{"compound": "In2GaAlO6", "space_group": "R3", "system": "Hg substituting for Ga, 1 in 4", "method": "PBEsol+D3(BJ)", "net spin moment of the cell [μB]": 1, "largest spin moment on one atom [μB]": 0.161}
{"compound": "gold(I) bromide (AuBr)", "system": "Te_Br center in a sheet, with 5.56% tellurium", "method": "PBEsol", "remark": "doubtful: the cells may differ in a second way, such as a distortion that only some of them made, so their differences needn't come from the stated change", "net spin moment of the cell [μB]": 1, "largest spin moment on one atom [μB]": 0.216}
{"compound": "GeSSe", "system": "V_Se[0] center in a sheet, -1% in-plane biaxial strain, 36-atom supercell", "method": "LDA", "remark": "doubtful", "net spin moment of the cell [μB]": 0.000}
{"compound": "ordered Sn0.5Ge0.5Si2N4", "space_group": "R3m, No. 160", "system": "V_N[0] center (next to 1 Ge and 3 Si), supercell of 28 atoms", "method": "PBEsol", "remark": "doubtful", "net spin moment of the cell [μB]": 0.132, "largest spin moment on one atom [μB]": 0.017}
{"compound": "ordered CdS0.5Se0.5", "space_group": "P3m1, No. 156", "system": "Cu_Cd center (next to 1 S and 3 Se), 1 of 18 replaced", "method": "LDA", "remark": "doubtful", "net spin moment of the cell [μB]": 0.497, "largest spin moment on one atom [μB]": 0.143}
{"compound": "HfSnSi2O8", "space_group": "I-4m2, No. 119", "system": "Al_Si center (site 1 of 2), 1 of 6 replaced", "method": "PBEsol", "remark": "doubtful", "net spin moment of the cell [μB]": 0.486, "largest spin moment on one atom [μB]": 0.041}
{"compound": "zinc-blende boron phosphide", "space_group": "F-43m, No. 216", "system": "Hg_B center, 1 of 27 replaced", "method": "HSE06", "remark": "doubtful", "net spin moment of the cell [μB]": 0.250, "largest spin moment on one atom [μB]": 0.034}
{"compound": "PbPTe3", "system": "S_P center in a sheet, 1 of 6 replaced", "method": "r²SCAN", "remark": "doubtful", "net spin moment of the cell [μB]": 0.500, "largest spin moment on one atom [μB]": 0.066}
{"compound": "MgHg3Zn2S6", "space_group": "P3m1, No. 156", "system": "V_Hg[0] center (site 2 of 3), supercell of 36 atoms", "method": "PBE", "remark": "doubtful: the moment doesn't fit the electron count, so bands are partly filled on this k-mesh", "net spin moment of the cell [μB]": 0.907, "largest spin moment on one atom [μB]": 0.127}
{"compound": "LiAg2Br3", "space_group": "P2/m, No. 10", "system": "Ni_Ag center (site 2 of 3), 1 of 8 replaced", "method": "WC", "remark": "doubtful: the moment doesn't fit the electron count, so bands are partly filled on this k-mesh", "net spin moment of the cell [μB]": 1.111, "largest spin moment on one atom [μB]": 0.887}
{"compound": "ordered In0.25Ga0.75Se0.5S0.5", "space_group": "P3m1, No. 156", "system": "Zn_In center, 1 of 4 replaced", "method": "PBE+D3(BJ)", "remark": "doubtful: the moment doesn't fit the electron count, so bands are partly filled on this k-mesh", "net spin moment of the cell [μB]": 0.555, "largest spin moment on one atom [μB]": 0.025}
{"compound": "W4Se7S", "system": "Sb substituting for W (next to 6 Se) in a sheet, 25% Sb", "method": "PBEsol", "remark": "doubtful", "net spin moment of the cell [μB]": 0.920, "largest spin moment on one atom [μB]": 0.188}